Al3Zr [C2/m], neutral aluminum-site vacancy (V_Al) (site 2 of 3), simulation box of 32 atoms by LAK -> DOS near EF (about ±0.4 eV) 0.284 states/eV per atom
MgCu2-type V2Zr by r2SCAN -> DOS near EF (about ±0.4 eV) 1.954 states/eV per atom